Computed values

Compound, Symmetry, System, Method, Remark, Result, observed
PdHfSe4, P2/m, keeping the HfPdTe4 lattice, rev-vdW-DF2, -, average DOS within approximately ±0.2 eV of the Fermi level 0.257 states/eV per atom, -
Zn4MgO5, R3m, -, PBE+D3(BJ), -, average electron effective mass 0.17 mₑ, -
trimagnesium diantimonide, Pn-3m, -, r²SCAN, -, formation enthalpy -0.38 eV/atom, "Mg3Sb2 (P-3m1): formation enthalpy -68 kcal/mol, or -0.59 eV/atom"
HfNiSi, F-43m, -, PBEsol, -, bulk elastic modulus 168 GPa, -
Pt2LiGe, Fm-3m, -, LDA, -, calculated band-gap energy 0.00 eV, -
AlScN2, P3m1, pressurized to 9 GPa, PBE, -, cell volume per atom 11.9 A^3/atom, -
TaScN2, P6_3/mmc, strained +2.25% in shear between [11-20] and [0001], rev-vdW-DF2, -, calculated band-gap energy 0.00 eV, -
AlBAs2, P-3m1, -, PBE+D3(BJ), -, cell volume per atom 17.4 A^3/atom, -
WMo2Si6, C222, +1.6% uniaxial strain along [010], PET-OMAD-S+D3(BJ) (machine-learned potential), -, cell volume per atom 13.0 A^3/atom, -
Hf5N5O2, C2/m, -0.5% [010] uniaxial strain, LDA, -, average DOS within approximately ±0.4 eV of the Fermi level 0.123 states/eV per atom, -
SbTiNbO6, P-1, -0.5% biaxial strain in the (001) plane, r²SCAN, doubtful, average electron effective mass 2.19 mₑ, -
B1 vanadium(IV) carbide, -, -, rev-vdW-DF2, without LO-TO splitting, highest optical phonon frequency at Γ 547 cm-1, -